Crystal  Symmetry  System  Method  Remark  Result  experiment
CrWN2  R3m  -  r2SCAN+rVV10  not the ground state  density of states within about 0.2 eV of the Fermi level 0.433 states/eV per atom; mean Fermi velocity 3.652 10⁵ m/s; spin polarisation near the Fermi level -14.22 %; largest spin moment on one atom 2.586 μB  -
Cs₃H₂F (100)  I4/mmm, No. 139  4.3 Å film  r2SCAN meta-GGA  -  surface energy 0.20 J/m2  -
molybdenum iron boride (Mo₂FeB₂)  P4/mbm, No. 127  -  DFT (PBEsol)  -  density of states within about 0.4 eV of the Fermi level 0.549 states/eV per atom; spin polarisation near the Fermi level -25.27 %; largest spin moment on one atom 1.605 μB  -
Hf₅N₄ (100)  I4/m, No. 87  7.1 Å film  BEEF-vdW  doubtful: it includes the strain energy of another functional's geometry  surface energy 2.20 J/m2  -
Y₂Ir₃Zn  R-3m, No. 166  -  r2SCAN+rVV10  -  density of states within about 0.4 eV of the Fermi level 0.663 states/eV per atom  -
BeHfSi (11-20)  P6₃/mmc, No. 194  9.2 Å film  LAK  doubtful: it includes the strain energy of another functional's geometry  surface energy 2.37 J/m2  -
MnCu₂Zn₆ (001)  C2/m, No. 12  11.3 Å film  HSE06 hybrid DFT  not the ground state; doubtful  spin polarisation near the Fermi level -10.21 %  -
KRuO₃  R-3m, No. 166  -  DFT-LDA  -  density of states within about 0.4 eV of the Fermi level 0.373 states/eV per atom  -
chalcopyrite CuAlSe2  I-42d  Mn substituting for Al, 1 in 8  HSE06 hybrid DFT  -  calculated widest gap near the Fermi level 1.901 eV; calculated gap between filled and empty levels 0.000 eV; net spin moment of the cell 4 μB; largest spin moment on one atom 4.417 μB  undoped CuAlSe2 (I-42d): band gap = 2.67 eV (direct)
Nb₂Co₂In (100)  P4/mbm, No. 127  7.0 Å film  PET-OMat-S (machine-learned potential)  -  surface energy 1.94 J/m2  -
Zr₂Ta₃Si₄ (010)  P2₁/c, No. 14  6.8 Å film  DFT (PBEsol)  -  density of states within about 0.2 eV of the Fermi level 0.706 states/eV per atom  -
MnCo₄Ni₈ (100)  C2/m, No. 12  3.9 Å film  r2SCAN meta-GGA  -  density of states within about 0.2 eV of the Fermi level 0.899 states/eV per atom; spin polarisation near the Fermi level -69.99 %; largest spin moment on one atom 3.628 μB  -
IrCo₆Pt  Pmmm, No. 47  neutral cobalt vacancy (V_Co) (site 3 of 3), 32-atom cell, from the pure elements  r2SCAN meta-GGA  doubtful: it includes the strain energy of another functional's geometry  formation energy 1.44 eV  -
LiSnAs  R-3m, No. 166  -  HSE06 hybrid DFT  -  calculated gap between filled and empty levels 0.000 eV  -
Ga3Al3NAs5  Pm  neutral Al vacancy (next to 2 N), 24-atom cell, from the pure elements  r2SCAN+SOC  doubtful: it includes the strain energy of another functional's geometry  formation energy 3.24 eV  -
In₃Sn  I4/mmm, No. 139  -  r2SCAN meta-GGA  -  formation energy 0.06 eV/atom  -